DFT results

Calculations on the (30-1) surface of Mg2Ge2As3P (C2) (ending in Mg2Ge2As3P over Mg2Ge2As3P) with DFT (r2SCAN) yield an E_surf of 0.7 J m⁻². Calculations on the (10-10) surface of BaIr2O6 (P-31m) (outermost layer a half-occupied layer of BaO2, subsurface Ir) with DFT (r2SCAN) yield an E_surf of 1.1 J m⁻².